DFT results

Compound & Symmetry & System & Theory & Result \\
\hline
K$_2$LiScCl$_6$ & I4/m, tetragonal & Tl incorporated on the K sublattice, 1 out of 10 & DFT (PBEsol) & computed largest spacing between adjacent energy levels near the Fermi level 3.809 eV; computed energy of the lowest unoccupied state relative to the highest occupied state 3.809 eV \\
(10$\bar{1}$1)-oriented SrMg$_2$Cu$_2$Sn$_2$ surface & R$\bar{3}$m, rhombohedral & film 11.5 angstroms in thickness & DFT (PBEsol) & surface energy 1.21 J/m^2 \\
Au$_3$Cu$_2$ & P$\bar{3}$m1, trigonal & - & DFT (PBEsol) & volume per atom 16.0 Å³ per atom \\
cubic perovskite barium stannate & - & Se incorporated on the Sn sublattice, 1 out of 8 & hybrid DFT (HSE06) & substitution energy 4.24 eV \\
In$_3$GaP$_4$ & P$\bar{4}$m2, tetragonal & Pb incorporated on the Ga sublattice, 1 out of 4 & r2SCAN+SOC & substitution energy 1.81 eV \\
LiLuTe$_2$ & P$\bar{3}$m1, trigonal & neutral interstitial H, supercell size: 36 atoms, reference: pure elements & SevenNet-0 (machine-learned potential) & E$_{form}$ 0.25 eV \\
Ba$_2$Mn$_2$Al$_5$In & I4/mmm, tetragonal & - & PET-OMat-S (machine-learned potential) & G$_{VRH}$ 43.68 GPa; VRH-averaged elastic modulus E 105.2 GPa; max. Γ phonon freq. (computed cell) 390.2 cm-1; mixing energy relative to BaMnAl$_3$ and BaMnIn$_3$ in the Pm$\bar{3}$m structure 14.88 meV atom⁻¹; Voigt-Reuss-Hill Poisson ratio ν$_{VRH}$ 0.204; speed of sound (longitudinal, polycrystalline) 5.034 km s⁻¹ \\
SnNb2O6 & C2/c & (001) surface, 11.1 Å film & hybrid DFT (HSE06) & ionization potential (IP) 7.24 eV \\